Calculated properties

Within PBEsol, KBeSb in P6_3/mmc is found to have a volumetric mass density of 3.49 g cm⁻³.